[DFT (PBEsol)] Pt4Rh6LiAu intermetallic (I4/mmm): enthalpy of formation = 0.0 eV per atom
[DFT (LDA)] TaSi4GeC4 (Cm) (remark: doubtful: it includes the strain energy of another functional's geometry): enthalpy of formation = 0.1 eV per atom
[DFT (LDA)] Sb2O2Se (I4/mmm): enthalpy of formation = -1.1 eV per atom
[PET-OMAD-S (machine-learned potential)] NaPS2 (R3m): enthalpy of formation = -0.5 eV per atom
[OFR2] ZrAuAl2 intermetallic (P4/mmm): enthalpy of formation = -0.6 eV per atom
[DFT (PBEsol)] YTi2Al6 intermetallic (P6/mmm): enthalpy of formation = -0.3 eV per atom
[DFT (PBEsol)] La2W4SiGe3C2 (I4mm): enthalpy of formation = -0.4 eV per atom
[MS2] MgGePAs (I212121) (remark: doubtful: it includes the strain energy of another functional's geometry): enthalpy of formation = -0.3 eV per atom
[SCAN] BiAlSb2S6 (R3m) (remark: doubtful: it includes the strain energy of another functional's geometry): enthalpy of formation = -0.4 eV per atom
[SevenNet-0 (machine-learned potential)] zinc bismuth tin oxide ZnBi2SnO6 (R3): enthalpy of formation = -1.4 eV per atom
[hybrid DFT (HSE06)] L21 YAg2In: enthalpy of formation = -0.4 eV per atom
[PET-MAD-S 1.6 (machine-learned potential)] Mg3CuS3Se (Cm): enthalpy of formation = -1.2 eV per atom